DFT results

LaIrAl$_{2}$ (R3m), (11-20) face, 6.5 Å film; DFT-PBEsol; work function: 3.83 eV
AgAsS (Pnma), (001) face, 5.9 Å film; DFT-PBEsol (remark: doubtful); work function: 4.60 eV
TlSe-type InGaSe2 (I4/mcm), (100) surface, 12.2 Å film; HISS; work function: 5.46 eV
PtIn$_{2}$ (I4/mcm), (101) face, 10.6 Å film; DFT-HSE06; work function: 4.32 eV
MgIrZn, (110) slab, about 9 Å thick, with Al for the outermost Mg; WC; work function: 4.86 eV
Ta$_{2}$Te$_{3}$, neutral Ta vacancy (11-fold site) in a sheet, 30-atom cell; DFT (LDA) (remark: doubtful); work function: 4.85 eV
ordered Mg$_{0.5}$Zn$_{0.5}$La (P4/mmm), (110) face, 5.3 Å film; r²SCAN+SOC; work function: 2.86 eV
Zr3Sn (Cmcm), (001) surface, 7.7 Å film; MGGAC; work function: 4.14 eV